K2Ag2HfTe4 (C222) | HSE06 | calculated smallest direct gap 2.16 eV
InAl2N3 (Cmc21) | r²SCAN | ρ_calc 4.92 g/cm^3 | E_compound − E_competing phases 8 meV per atom | cohesive energy Ec 5.10 eV per atom
Sc2SnSb (Cmcm) | r²SCAN | mean atomic volume 24.7 Å³ per atom
CuZn2GaTe4 (I-42m) | derived from AFQMC on cohesion (with the RPA's size correction) | correlation part of the cohesive energy 1.38 eV per atom
Cu2ZrSn (Fm-3m), (110) surface | r²SCAN | surface energy γ 0.95 J/m2
potassium formate (Cmcm) | HSE06 | calculated smallest direct gap 6.13 eV
ordered Mg0.5Zn0.5Se (I-42d) | AFQMC on cohesion (with the RPA's size correction) | AFQMC atomization energy per atom 3.216 eV per atom | proportion of the cohesion energy arising from correlation effects 33 %
Mn2FeCoP2 (Pmc21) | a search for other structures (r²SCAN, from learned potentials' guesses) | energy of the lowest competing structure found in a search relative to this crystal 22 meV per atom
ordered InSb0.25As0.75 (P-43m) | r²SCAN+rVV10 | calculated band gap Eg 0.00 eV
Co3Ga2 (P4/mmm), (103) surface | r²SCAN | surface energy γ 1.93 J/m2
Sc2Ni2Sn (P4/mbm), (211) surface, spin-unpolarized | r²SCAN | surface energy γ 1.42 J/m2
Rb2LiRuH6 (P-3m1), (11-20) surface | r²SCAN | surface energy γ 0.25 J/m2
calcium stannate (R-3) | the RPA on a reaction (on r²SCAN's orbitals, with some energies from r²SCAN) (remark: from its rivals) | average potential for lithium uptake down to 1.5 V in the random phase approximation 1.78 V
Rb4H4Te2O10·10H2O (P-1) | HSE06 | calculated band gap Eg 5.28 eV
MnGa3 (P42/mnm), (111) surface | r²SCAN | surface energy γ 1.06 J/m2
γ-sodium borohydride, (001) surface | r²SCAN | surface energy γ 0.14 J/m2
quadruple perovskite CaCu3Mn4O12 (Im-3) | r²SCAN | calculated smallest direct gap 0.88 eV
MgCoGa (Cmcm), double counting: fixed, bands: pbesol, kelvin: 600 | PBEsol+DMFT at 600 K with a fixed double counting, paramagnetic | paramagnetic DMFT band gap 0.0 eV | correlation-induced mass enhancement calculated with DMFT 1.96 | coefficient of the T-linear electronic heat capacity per formula unit in DMFT 21.8 mJ/(mol K²) | largest long-time local moment (z component, paramagnetic DMFT) 0.55 Bohr magnetons | maximum DMFT instantaneous local moment √⟨m_z²⟩ 1.45 Bohr magnetons
TiNb2C3 (C2/m), (131) surface | r²SCAN | surface energy γ 1.65 J/m2
PaPd2Sn (Fm-3m), (331) surface | r²SCAN | E_vac − EF 3.89 eV
CaMg2P2 (P-3m1), (01-11) surface | r²SCAN+rVV10 | surface energy γ 0.78 J/m2
YCo6Ga6 (Immm) | r²SCAN (remark: the magnetic order is undecided) | maximum local magnetic moment 1.75 Bohr magnetons | saturation magnetization 0.00 T | Fermi-level spin polarization magnitude 0.00 % | energy by which FM order is favored over the best competing order -2 meV per magnetic atom
MgVO2 (R-3m), (10-17) surface | r²SCAN+U (remark: may be polar) | surface energy γ 1.76 J/m2
Ti5SnSb2 (I4/mcm), temperature: 300 | Boltzmann equation in PBEsol (remark: without scattering by electrons; metallic, and in good metals electrons carry most of the heat; the lattice part leaves out scattering by electrons, so may be too high) | average lattice thermal conductivity at 300 K from the Boltzmann transport equation (PBEsol) 3.39 W/(m K) | lattice thermal conductivity along the least conductive direction at 300 K (BTE, PBEsol) 3.16 W/(m K) | ratio of highest to lowest directional lattice thermal conductivity at 300 K from the Boltzmann transport equation with PBEsol 1.11